Simulation summary

At the r2SCAN level, the (210) surface of orthorhombic Cu2RbI3 in Pnma shows a surface energy of 0.1 J/m².

According to r2SCAN, the (11-20) surface of rhombohedral Ti2MgO4 in R3m has a surface energy of 1.6 J/m².

At the r2SCAN level, the (10-11) surface of hexagonal Zn6Pt4La in P-6m2 shows a surface energy of 1.2 J/m².

At the PBEsol level, the (10-13) surface of Sc2Zr3N4 in P-3m1 shows a surface energy of 1.5 J/m².

At the r2SCAN level, the (01-2) surface of ZrTi7O16 in P1 shows a surface energy of 1.1 J/m².

At the r2SCAN level, the (110) surface of orthorhombic CoMnP2 in Pmc2_1 shows a surface energy of 1.3 J/m².

According to r2SCAN, the (100) surface of cubic Tc2VZr in Fm-3m has a surface energy of 2.7 J/m².

At the r2SCAN level, the (0001) surface of rhombohedral RhNiBa2 in R3m shows a surface energy of 0.2 J/m².

According to PBEsol, the (101) surface of LaOsGe3 in I4mm has a surface energy of 1.4 J/m².

According to r2SCAN, the (100) surface of tetragonal V4Ta11 in P4_2/mnm has a surface energy of 2.9 J/m².

At the r2SCAN level, the (021) surface of HoNiGa2 in Cmcm (no spin) shows a surface energy of 1.5 J/m².

At the r2SCAN level, the (001) surface of orthorhombic Fe2YBaO5 in Pmma shows a surface energy of 0.7 J/m².